Task: estimate the HSE06+D3(BJ) result for a 2D sheet of MoNbS2Se2 (space group C2/m, No. 12) (2 layers).
Answer: work function Φ 6.03 eV

Task: estimate the MS-B86bl result for the (100) facet of CSi7 (space group C2/m, No. 12) (11.2 Å film).
Answer: work function Φ 4.35 eV

Task: estimate the PBEsol result for the (11-20) surface of Pt3CuAl6 (space group P3m1) (6.3 Å film).
Answer: work function Φ 4.69 eV

Q: What does r2SCAN give for the (10-10) facet of In6MgCa2 (space group P-3m1, No. 164) (11.1 Å film)?
A: The work function Φ is 3.53 eV.

Q: What does HSE06 give for a (10-11)-oriented slab of Ni2PtCo2 (about 9 Å thick (on the ordered crystal's own axes), with Mn for the outermost Co)?
A: The work function Φ is 4.26 eV.

Q: What does HISS+SOC give for the (110) surface of Ca5Ag (space group P4/mmm) (10.7 Å film)?
A: The work function Φ is 2.83 eV.

Q: What does HSE03 give for the (100) facet of Pd5Co (space group Cmmm, No. 65) (7.6 Å film)?
A: The work function Φ is 4.89 eV.

Task: estimate the r2SCAN+D4 result for the (110) facet of Al3CuAg (space group I4mm, No. 107) (4.0 Å film).
Answer: work function Φ 4.36 eV